{"formula": "Ba2Lu2O5", "sg": "No. 123", "case": "under biaxial strain of -1.5% in the (001) plane", "xc": "DSH+SOC", "calculated band gap [eV]": 4.7}
{"formula": "SrPbSO6", "sg": "No. 149", "xc": "SevenNet-l3i5+D3(BJ) (machine-learned potential)", "remark": "without LO-TO splitting", "highest zone-center phonon [cm-1]": 670}
{"formula": "NbMoAs2", "sg": "No. 44", "xc": "PBEsol", "remark": "without LO-TO splitting", "highest zone-center phonon [cm-1]": 301}
{"formula": "Cu4TiS4", "sg": "I-42m", "xc": "r2SCAN+SOC", "volume [Å³/atom]": 17}